Calculated properties

* rutile SnO2(110) hydroxylated to 4.7 terminal OH and 4.7 bridging OH per nm², C atom (in C2F3O2; bonded to 2 O and C) of the adsorbed product of the step OH* + CF3COOH → O2CCF3* + H2O, surface concentration Γ = 0.78 nm⁻²: PBEsol ΔSCF on r2SCAN+rVV10 geometries (remark: not checked against measurements; the product may have lower forms; less sure, as electrons probably drifted into a level that the hole pulls down) C 1s binding energy shift relative to C bonded to 2 O and C in gas-phase CF3COOH -2.26 eV
* bare TiN(100), reaction MeOH → OMe* + H* (dissociative adsorption), 1.16 nm² cell: rev-vdW-DF2//r2SCAN+rVV10 (remark: not checked against measurements; its electronic state is in doubt) adsorption energy before reaction (negative if bound) -0.73 eV, reaction energy from separated reactants to product -0.62 eV, product energy referenced to the separated reactants, at the energetically preferred site found -0.94 eV
* the gas-phase dissociative ionization e⁻ + HNsBu2 → NsBu2 + H⁺ + 2 e⁻, parent molecule: di-sec-butylamine: CCSD(T)//ωB97X-D3(BJ) thermodynamic energy threshold E_thr at 0 K 17.52 eV
* tetragonal SrTiO3 (space group I4/mcm), Ag on Ti's site, net spin 0 μB at charge +1 and 1 μB at charge 0: DD-r2SCAN (remark: the same atoms are lower as another defect; one charge is never the lowest (negative U); the carrier changes its orbital on the way; depends on the cell's size; may include a distortion of the host itself; such barriers missed their lab check, and real ones can be far lower) Marcus barrier for electron capture in charge state +1 0.57 eV, classical thermal barrier for hole capture from the 1D configuration-coordinate model, starting charge state 0 0.01 eV, non-radiative hole-capture barrier by Marcus theory, starting from charge state 0 0.00 eV
* slab model of the antipolar orthorhombic Pbca Hf0.5Zr0.5O2 (211) surface (free-standing, 5 cation layers), Miller indices referred to a 10.0 × 5.2 × 5.1 Å cell, alternating Hf and Zr planes, 4 O each replaced by 2 F per surface per 90 Å² cell: r2SCAN+rVV10 (remark: not checked against measurements) mean cation–O bond length for 3-coordinate O on the higher-vacuum-level side 2.13 Å, mean QTAIM charge of O coordinated by 3 cations at the surface with the higher vacuum level -1.30 e, mean cation–O bond length for 4-coordinate O on the higher-vacuum-level side 2.18 Å, mean QTAIM charge of O coordinated by 4 cations at the surface with the higher vacuum level -1.34 e
* sapphire (aluminum(III) oxide), Zn_Al-V_O pair, charge 0, spin 1/2, about C1 symmetry, nucleus: Zn with 4 O at 1.96 to 2.17 Å, part of the defect and with the most spin: DFT-HSE06 CQ(⁶⁷Zn) 25.2 MHz, quadrupole asymmetry parameter 0.37, Voronoi spin population of the atom 0.271 electrons, integrated s spin density inside the atomic PAW sphere 0.051 electrons, Np↑ − Np↓ in the atom's PAW sphere 0.055 electrons, integrated d spin density inside the atomic PAW sphere 0.012 electrons
* an extra Sn atom in amorphous Ta2O5, charge +4, Fermi level at mid-gap, mean over cells' lowest sites: r2SCAN+rVV10 on r2SCAN geometries (remark: not checked against measurements; a learned potential made the glass) incorporation energy with respect to bulk Sn -0.95 eV, solution energy relative to a free Sn atom -4.34 eV
* the reaction SiClI3* → SiI3* + Cl* on Co/Si-terminated CoSi2(110): optB88-vdW//rev-vdW-DF2 (remark: the same calculation in rev-vdW-DF2 missed its lab check; a lower path, on which other bonds change too, may exist) activation energy from the adsorbed reactant 0.47 eV, transition-state energy relative to the gas-phase reactant -0.73 eV
* gaseous Se(NHMe)(NEtMe), name: (ethylmethylamido)(methylamido)selenium: PBE0-D3(BJ)//ωB97X-D3(BJ) (remark: not checked against measurements; the ion is at best metastable) adiabatic IE 7.05 eV, EA (adiabatic, anion made up of loosely associated fragments) -0.12 eV, vertical photodetachment energy of the anion (loosely associated fragments) 2.06 eV
* gaseous V(CH3N(CH3)NH)Cl3: ωB97M-V//ωB97X-D3(BJ) ground-state spin multiplicity (2S+1) 2
* SiCl4* scission to SiCl3* + Cl* on Si-terminated IrSi (011) (axis convention b < a < c) precovered by 10.2 P nm⁻², lateral cell area: 1.57 nm²: rev-vdW-DF2 (remark: not checked against measurements; the surface itself rearranges; the layer rearranges into a higher form than its reference, and a lower one may exist; an adsorbed state may be short-lived) reaction energy for separately adsorbed reactants and products 0.14 eV
* partially Cl-substituted H–Si(111), one H per top Si atom before 5.2 H→Cl exchanges per nm², one impact of a neutral 25 eV Ar atom, incident along the surface normal, on a trajectory passing 1.16 Å from the Cl atom 2.0 Å above the top and 1.16 Å from the Si atom 0.1 Å below the top, substrate at 0 K: PBEsol molecular dynamics (remark: not checked against measurements; one trajectory, not a mean) final kinetic energy of the scattered Ar atom 1.95 eV, energy ratio E1/E0 of the scattered Ar projectile 7.8 %
* ferroelectric t-BaTiO3(001) (P4mm) between (001)-oriented platinum plates with no voltage across them, 17 cation planes thick, ending in TiO2, fcc Pt strained to fit the film, abrupt single-domain model, with Al in place of all the outermost cations at its top interface, polarized toward the top interface, reached by spontaneous reversal from the opposite polarity, planes counted from the interface that the polarization points away from: r2SCAN+rVV10 (remark: not checked against measurements) average Bader charge of the cations in cation plane 1 2.18 e, average Bader charge of the cations in cation plane 2 1.57 e, average Bader charge of the cations in cation plane 3 2.29 e, average Bader charge of the cations in cation plane 4 1.56 e, average Bader charge of the cations in cation plane 5 2.30 e, average Bader charge of the cations in cation plane 6 1.56 e
* Ge_Ta substitutional defect in amorphous Cu50Ta50, mean across local environments, one per site: RPBE on r2SCAN geometries (remark: the same calculation in r2SCAN missed its lab check; a learned potential made the glass; only 1 site gave a value; sites were chosen for an easy hop of the host's atom) vacancy-hop activation energy relative to Ta self-diffusion (migration barrier difference minus binding energy) -0.19 eV
* wurtzite zinc monoxide (space group P6_3mc, #186), In_Zn-V_Zn pair, most stable configuration of each charge state: HSEsol (remark: not checked against measurements) lowest principal value of the elastic dipole tensor for q = +1, EF = E_VBM (positive = expansive) 5.7 eV, second-largest principal value of the elastic dipole tensor Pij at q = +1 with the Fermi level at the valence band edge (positive sign for expansion) 11.3 eV, largest principal elastic dipole component, q = +1, Fermi level referenced to and set at the VBM (positive sign for lattice dilation) 11.5 eV
* clean AlN(10-10), Si atom (in Cl4Si2; bonded to 2 Cl and Si, and to N of the surface; one of 2 alike) of reacted Si2Cl6 (split into Cl4Si2 (on Al and N) and 2 × Cl (on Al)), surface concentration Γ = 1.08 nm⁻²: PBEsol ΔSCF on r2SCAN+rVV10 geometries (remark: its lab check passed, but had no case like this; other products may be lower) Si 2p3/2 core-level binding energy (CLBE, from the surface's pre-adsorption vacuum level, aligned to one measured peak) 107.42 eV
* W(CO)6 adsorbed on monolayer WSe2 (freestanding), associative (non-dissociative) adsorption at 0.66 nm⁻²: r2SCAN+rVV10 d_min(O_ads···Se_surf), nonbonded 3.44 Å
* a-InGaZnO4 obtained at a quenching rate of 3 K ps⁻¹, O atom (neighbours Ga at 1.84 Å (which has 4 O), Ga at 1.86 Å (4 O), In at 2.16 Å (5 O)), sample 6, generated by quenching, no defect introduced, smeared by 1 eV, energy axis anchored to the peak position measured for ZnO: LAK with a full core hole on r2SCAN geometries (remark: such values missed their lab check; a learned potential made the glass) onset energy of the oxygen K-edge NEXAFS spectrum at the 0.25 Mb level 532.44 eV, O K-edge XAS intensity-weighted average energy (IWAE, 528–548 eV) 538.75 eV, O K-edge NEXAFS peak position (1st of 3) 533.9 eV, hν at the 2nd of 3 O K-edge absorption maxima 539.3 eV, O K-edge absorption peak energy (3rd of 3 peaks) 543.3 eV
* adsorbed OH layer on ZrAl3(110) (D0₂₃ structure, Al-terminated), lateral cell area: 1.47 nm²: r2SCAN+rVV10//rev-vdW-DF2 (remark: not checked against measurements) average formation energy per adsorbed species at 0.7 per square nanometre, relative to H2O and H2 in the gas phase -1.80 eV, average formation energy per adsorbed species at 2.0 per square nanometre, relative to H2O and H2 in the gas phase -1.79 eV
* vanadium(III) nitride (VN) (space group P-6m2, #187), Ga_i defect: DFT-r2SCAN (remark: not checked against measurements) E_sol(Ga) vs. bulk Ga 10.75 eV
* inward diffusion of B at the ferromagnetic Ni(111) surface, 2.1 B atoms/nm², from its most stable site on the surface to that up to 2.15 Å deep: BEEF-vdW on rescaled rev-vdW-DF2 geometries (remark: not checked against measurements) overall barrier height excluding zero-point energy 0.84 eV
* rutile titanium(IV) oxide (space group P4_2/mnm, #136), Al_Ti-Mg_Ti pair, charge -3, atom: O with 1 Ti at 1.79 Å, 1 Al at 1.87 Å and 1 Mg at 2.03 Å, 1.9 Å from the defect: HSE06 ΔSCF on r2SCAN geometries (remark: such values missed their lab check) binding-energy shift of the O 1s photoemission peak from its position in the defect-free material -0.29 eV
* 4H-SiC (space group P63mc), P on C's site next to vanadium (V, which isn't a vacancy) on Si's site, 4H polytype, charge +1, spin 1/2, on the quasi-cubic site of C and the quasi-cubic site of Si, about Cs symmetry, nucleus: V with 4 C at 1.89 to 2.40 Å, 1 P at 2.31 Å and 1 Si at 2.63 Å, part of the defect and with the most spin: DFT-HSE06 (remark: transition-metal guests' couplings missed their lab check; the orbital term is left out, and may be large) weakest principal component of the vanadium-51 hyperfine coupling -3.29 MHz, intermediate-magnitude principal value of the ⁵¹V hyperfine tensor -3.75 MHz, largest-magnitude principal value of the ⁵¹V hyperfine tensor -269 MHz, core-polarization contribution to the isotropic ⁵¹V hyperfine coupling constant -239 MHz
* amorphous 2:3:1 indium-gallium-zinc oxide, Ga atom (bonded to 4 O at 1.85 to 1.93 Å), quenched structure 3, no defects: r2SCAN with semicore states (remark: such values missed their lab check; a learned potential made the glass) nuclear quadrupole coupling constant C_Q of ⁷¹Ga 25.7 MHz